Computed values

formula  case  functional  remark  result
otherwise clean Ge(001)-2×1  reaction H* + H* → H2(g) (recombinative desorption) at neighbouring atoms of two dimers in one row (Ge-H and Ge-H), 2.56 nm² cell  RPBE//r2SCAN+rVV10  not checked against measurements  ΔE_rxn (separated products) 0.47 eV; ΔE_rxn (adsorbed products, before desorption) 0.49 eV; desorption energy of the gas-phase product -0.02 eV
decomposition step of surface-bound cyclic C(O)CH2CHCHCHCHCH2CH to cyclic C(O)CH2CHCHCHCHCHCH plus adsorbed H on Cu(111)  -  optB88-vdW//rev-vdW-DF2  not checked against measurements  reaction energy E_rxn, non-interacting separate adsorbates 0.11 eV
reaction cyclo[C(CC)CCHCHCH]* → cyclo[CCCHCHCH]* + C2* on Al/Ir-terminated IrAl(110)  -  rev-vdW-DF2  not checked against measurements  reaction energy E_rxn, non-interacting separate adsorbates 0.31 eV
SiClCH3(a) → SiCH3(a) + Cl(a) on the Si-terminated (112) face of the tetragonal polymorph of MoSi2  -  optB88-vdW//rev-vdW-DF2  not checked against measurements; the surface itself rearranges  reaction energy E_rxn, non-interacting separate adsorbates -0.21 eV
a-SiO2 with 4.1 OH/nm²  reaction O-H* + O-SiH2(NHtBu)* → (O)2SiH2* + tBuNH2 (later ligand exchange; following O-H* + SiH2(NHtBu)2 → O-SiH2(NHtBu)* + tBuNH2; the grafted Si is bonded to one O of the surface), 1.45 nm² simulation cell  RPBE//r2SCAN+rVV10  not checked against measurements; may be largely strain; one patch of a glass that a learned potential made  ΔE_rxn (separated products) -0.26 eV; ΔE_rxn (adsorbed products, before desorption) 0.37 eV; desorption energy of the gas-phase product -0.63 eV
surface reaction CCHCHCHC_ads → CCHCHCC_ads + H_ads on single-crystal Ru(10-15)  -  RPBE//rev-vdW-DF2  not checked against measurements  reaction energy E_rxn, non-interacting separate adsorbates 0.19 eV
amorphous Si3N4 surface with 4.3 NH2 nm⁻² and 4.3 NH nm⁻²  reaction N-H* + MoCl5 → N-MoCl4* + HCl at a full inhibitor layer of 2,2,6,6-tetramethyl-3,5-heptanedione (enol) (bound by Hthd + NH2* → C11H19O2* + NH3; 1.7 per nm²), 1.16 nm² periodic slab model  HSE06-D3(BJ)//r2SCAN+rVV10  not checked against measurements; its edge-sharing tetrahedra may be unusually reactive; one patch of a glass that a learned potential made; the slab has a lower form  reaction energy from the separated reactants to the separated products 0.75 eV
reaction Al(Me-amd)(CH3)* → Al(Me-amd)* + CH3* on Co(0001)  Me-amd: N,N'-dimethylacetamidinate  r2SCAN+rVV10//rev-vdW-DF2  this method puts whole depositions too far uphill  reaction energy E_rxn, non-interacting separate adsorbates -0.08 eV
the reaction AlHCl* → AlCl* + H* on Rh(111)  -  rev-vdW-DF2  this method puts whole depositions too far uphill; a bond is so stretched that an adsorbate may be little more than its pieces  reaction energy E_rxn, non-interacting separate adsorbates -0.08 eV
reaction Ti(CH3)2Cp2* → Ti(CH3)2(Cp)* + (Cp)* on Al-terminated Al3Ti(110)  -  rev-vdW-DF2  this method puts whole depositions too far uphill  reaction energy E_rxn, non-interacting separate adsorbates -0.41 eV
surface dissociation step SiH2Cl2* + * → SiH2Cl* + Cl* on Co/Si-terminated CoSi(100)  -  r2SCAN+rVV10//rev-vdW-DF2  not checked against measurements; the slab's lower magnetic state isn't used  reaction energy E_rxn, non-interacting separate adsorbates -0.28 eV
reaction Ir(C2H4)2(acac)* → Ir(CH3C(O)CC(CH3)O)(C2H4)2* + H* on Ir(211)  acac: acetylacetonate  r2SCAN+rVV10//rev-vdW-DF2  this method puts whole depositions too far uphill  reaction energy E_rxn, non-interacting separate adsorbates -1.76 eV
reaction Mo((CH3)3CN)2Cl2* + H* → Mo((CH3)3CN)2Cl* + HCl* on Mo(110)  -  r2SCAN+rVV10//rev-vdW-DF2  this method puts whole depositions too far uphill  reaction energy E_rxn, non-interacting separate adsorbates 2.50 eV
the reaction Mo(CO)* → Mo* + CO* on Mo/N-terminated β-Mo2N(001)  -  r2SCAN+rVV10//rev-vdW-DF2  this method puts whole depositions too far uphill  reaction energy E_rxn, non-interacting separate adsorbates 0.30 eV
conversion of Ta(NH2)Br2* + H* to Ta(NH2)Br* + HBr* on the N termination of ε-TaN(10-11)  -  rev-vdW-DF2  this method puts whole depositions too far uphill  reaction energy E_rxn, non-interacting separate adsorbates 2.12 eV
the reaction Al(Me-amd)I2* → AlI2* + Me-amd* on Al/Rh-terminated RhAl(110)  Me-amd: N,N'-dimethylacetamidinate  optB88-vdW//rev-vdW-DF2  this method puts whole depositions too far uphill; a bond is so stretched that an adsorbate may be little more than its pieces; a pose with a barely broken bond is lower  reaction energy E_rxn, non-interacting separate adsorbates 1.10 eV
Ru(0001) surface covered by disordered RuO2 with 3.8 OH/nm² (Ru native-oxide model)  reaction WF6 → WF5* + F* (with further changes of bonds), 1.57 nm² periodic slab model  optB88-vdW//r2SCAN+rVV10  not checked against measurements; its electronic state is in doubt; one patch of a glass that a learned potential made; other bonds change too  ΔE_rxn (separated reactants → adsorbed products, surface annealed) -1.43 eV
H/Si(001)-(2×1), H-covered everywhere but the reaction site  reaction SiH2CH3* + H* → SiH2* + CH4(g) (elimination from an adsorbed fragment; the group's CH3 leaves with the other site's H) at neighbouring atoms of two dimers in one row (Ge-SiH2CH3 and Ge-H), 2.36 nm² simulation cell  r2SCAN+rVV10  not checked against measurements; the path's product lies well above the lowest  ΔE_rxn (separated products) 2.15 eV; ΔE_rxn (adsorbed products, before desorption) 2.00 eV; desorption energy of the gas-phase product 0.15 eV
SiCl2I2* → SiCl2I* + I* on the Si/Ti-terminated C54-TiSi2(131) surface (lattice parameters a < b < c)  -  RPBE//rev-vdW-DF2  not checked against measurements; an adsorbate has partly split  reaction energy E_rxn, non-interacting separate adsorbates -1.46 eV
cleavage of fluorine from surface-bound SiF2CH3, with SiFCH3 and F both staying adsorbed, on CoSi2(111) terminated by silicon  -  optB88-vdW//rev-vdW-DF2  not checked against measurements  reaction energy E_rxn, non-interacting separate adsorbates 0.36 eV
a-HfO2 (6.7 OH/nm²)  reaction OH* + PhPO3H2 → C6H6O3P* + H2O (PhPO3H2 = phenylphosphonic acid), 1.19 nm² periodic slab model  r2SCAN+rVV10  not checked against measurements; one patch of a glass that a learned potential made  reaction energy from the separated reactants to the adsorbed products -2.25 eV; energy of the separated products relative to the separated reactants, with surface annealing -1.06 eV
SiFCH3(ads) → CH3(ads) + SiF(ads) on Si-terminated t-WSi2(112)  -  rev-vdW-DF2  not checked against measurements; the surface itself rearranges  reaction energy E_rxn, non-interacting separate adsorbates -0.08 eV
the reaction cyclo[C(CH2CH3)(SiI)CHCHCHCH]* → (EtCp)* + SiI* on Ni-terminated δ-Ni2Si(100) (axes b < a < c)  -  RPBE//rev-vdW-DF2  not checked against measurements; a bond is so stretched that an adsorbate may be little more than its pieces  reaction energy E_rxn, non-interacting separate adsorbates -0.42 eV
Si27C18O45H54 model of organosilicate glass (SiCOH) with a methyl-to-silicon ratio of 2:3  reaction Si-CH3 + NH3 → Si-NH2 + CH4 of one molecule with one Si-CH3 bond, single site chosen for a low-energy transition state: bond length 1.83 Å, Si under attack with 3 O and 1 C neighbors, departing C with 3 H and 1 Si neighbors and angles to the bond of 110°, 110° and 112°  r2SCAN+rVV10  this method missed its lab check on reaction energies; the glass is a bond-switching model  E_products − E_reactants (free molecule and empty glass as reactants, byproduct removed to the gas phase) -0.74 eV